A (1 1 0) slab of tetragonal GeIn2Te [I-42d, no. 122] (d_slab = 9.0 Å) was studied in HISS (remark: doubtful: it includes the strain energy of another functional's geometry), where its surface energy equals 0.49 J m⁻².
Within r2SCAN meta-GGA, the (001) surface of Nb6Mo5Rh [Immm] (13.5 Å film) is found to have a work function of 4.55 eV.
Within rVV10, a substitutional Zn impurity at the Ga site in D03 Fe3Ga [Fm-3m, no. 225] (substituted fraction x = 1/8) is found to have a density of states N(E) averaged over approximately E_F ± 0.4 eV of 1.025 states/eV per atom, a spin polarization ratio near the Fermi energy of -34.40 %, a total magnetic moment per cell of 49.3 μ_B and a highest spin moment of any atom of 2.368 μ_B.
Bi substituting for Cd (next to 3 S and 1 Se) in MgCd3S3Se [P1] (1 in 12) was studied in DFT-LDA (remark: doubtful: the moment doesn't fit the electron count, so bands are partly filled on this k-mesh), where its theoretical largest eigenvalue gap in the neighborhood of the Fermi level equals 1.253 eV and its theoretical HOMO-LUMO gap equals 0.000 eV.
LiNbO3-type MgO3Ti [R3c, no. 161] was studied in SG4, where its harmonic mean of the directional hole effective masses equals 1.877 m₀.
Within HSE06+D3(BJ), Hf2NbSnS8 [P2/m] is found to have a density of states N(E) averaged over approximately E_F ± 0.4 eV of 0.197 states/eV per atom.
Within HSE06 hybrid DFT, tetragonal Co2Rh [P4/nmm, no. 129] is found to have a density of states N(E) averaged over approximately E_F ± 0.2 eV of 0.472 states/eV per atom, a spin polarization ratio near the Fermi energy of -48.68 % and a highest spin moment of any atom of 2.136 μ_B.
Substitutional Te in Si (substituted fraction x = 1/54) was studied in DFT-LDA (remark: doubtful), where its total magnetic moment per cell equals 0.000 μ_B.
A (0 1 0) slab of orthorhombic Ag5Cu4 [Fmm2, no. 42] (d_slab = 17.6 Å) was studied in r2SCAN meta-GGA, where its surface energy equals 1.08 J m⁻².
A (10-11) slab of rhombohedral Ag4Au [R-3m, no. 166] (d_slab = 9.9 Å) was studied in HSE12s, where its theoretical energy gap equals 0.00 eV.
The (010) surface of Rb2PdPtO4 [Amm2] (4.9 Å film) was studied in r2SCAN meta-GGA, where its theoretical energy gap equals 0.00 eV.
Within DFT (PBEsol), Ti5Sn3 [P63/mcm] is found to have a density of states N(E) averaged over approximately E_F ± 0.4 eV of 0.930 states/eV per atom.
A (1 0 0) slab of monoclinic CoIr2 [C2/m, no. 12] (d_slab = 4.7 Å) was studied in PBEsol+DMFT, where its maximum PM-phase persistent d-shell moment equals 0.725 μ_B, its highest instantaneous on-site magnetic moment of the d electrons equals 1.634 μ_B and its quasiparticle mass renormalization equals 1.557.
Within HSE03, the (100) surface of Ag3PTe4 [Pmn21] (17.3 Å film) is found to have a theoretical energy gap of 1.15 eV.
A substitutional Ir impurity at the Pt site in monoclinic Al6Cu2NiPt [Cm, no. 8] (substituted fraction x = 1/4) was studied in SCAN+rVV10 (remark: doubtful: it includes the strain energy of another functional's geometry), where its substitution energy E_sub equals 0.30 eV.
A (0 0 1) slab of tetragonal SnTaTi [I4/mmm, no. 139] (d_slab = 21.9 Å) was studied in r2SCAN meta-GGA, where its density of states N(E) averaged over approximately E_F ± 0.2 eV equals 0.528 states/eV per atom.